Simulation summary

Formula  System  Theory  Remark  Distance from Hf to its nearest bonded O neighbour [angstrom]  max. Hf-O bond distance [angstrom]  Distance from surface Hf to the bonded O atom of the adsorbate [angstrom]
monoclinic HfO2(-111) hydroxylated to 2.3 bridged and 2.3 terminal OH groups/nm²  surface Hf atom (bonded to 6 O, and to O of the adsorbate; 1.6 Å below the adsorbate-free surface's top heavy atom) beside the adsorbed product of the step (O)2HfCl2* + H2O → (O)2HfCl(OH)* + HCl (earlier: HfCl4 binds at O-H and loses Cl as HCl, then the grafted group loses Cl as HCl to another O-H), surface coverage 0.76 nm⁻²  r2SCAN+rVV10  the product may have lower forms  2.04  2.31  2.31